Computed values

formation of [Ge(C<sub>9</sub>H<sub>6</sub>NO)(OH)<sub>4</sub>]⁻ and H<sub>2</sub>O from [Ge(OH)<sub>5</sub>]⁻ and C<sub>9</sub>H<sub>7</sub>NO in aqueous media, ligand, in any protonation state: 8-hydroxyquinolinate | ωB97M-V/SMD//B3LYP-D4 with 12 explicit outer waters (remark: not checked against measurements, and ωB97M-V/SMD's mean absolute error on binding constants is 2.5 log units) | log10 equilibrium constant (25 °C) 6.8 | standard Gibbs free energy of reaction at 25 °C -38.9 kJ/mol